At the DFT-PBEsol level, TiRuO₃ [No. 161] ((0001) in-plane biaxial strain of -2%) shows a volume of 9.8 Å³/atom.
According to DFT (LDA), SrCaC₂O₆ [No. 26] ((001) in-plane biaxial strain of +0.75%) (remark: doubtful) has a hole mass (harmonic mean over directions) of 3.640 m_e.
According to DFT-PBEsol, YGaAlN₃ [No. 156] (at the lattice parameters of InGaAlN₃) has a static permittivity of 11.7.
At the rev-vdW-DF2 level, Sn₃As₄ [No. 220] (remark: doubtful: the gap is so narrow that the bands may be crossed or inverted) shows a calculated smallest direct gap of 0.054 eV.